Calculated properties

Within r2SCAN, Zr3YN4 (Pm-3m) is found to have a magnetization M of 0.00 μB/atom.
Within r2SCAN, K2CaP2O6 (C2/m) is found to have a magnetization M of 0.00 μB/atom.
Sr3Al2O6 (Pa-3) was studied in r2SCAN+rVV10, where its magnetization M equals 0.00 μB/atom.
Ti2Sc2O7 (Fd-3m) was studied in r2SCAN, where its magnetization M equals 0.00 μB/atom.
Within r2SCAN, rock-salt YS (Fm-3m) is found to have a magnetization M of 0.00 μB/atom.
SnIn3 (C2/m) was studied in r2SCAN, where its magnetization M equals 0.00 μB/atom.
PtLiH3 (Cmcm) was studied in r2SCAN, where its magnetization M equals 0.00 μB/atom.
Within PBEsol, Ga3Nb5 (I4/mcm) is found to have a magnetization M of 0.00 μB/atom.
Within r2SCAN+rVV10, dolomite CaMgC2O6 is found to have a magnetization M of 0.00 μB/atom.
Li2SbSe3 (P-1) was studied in r2SCAN, where its magnetization M equals 0.00 μB/atom.
palmierite-type Ba3P2O8 was studied in HSE06, where its magnetization M equals 0.00 μB/atom.
Within r2SCAN, BiEuSr2O6 (P2_1/c) is found to have a magnetization M of 0.60 μB/atom.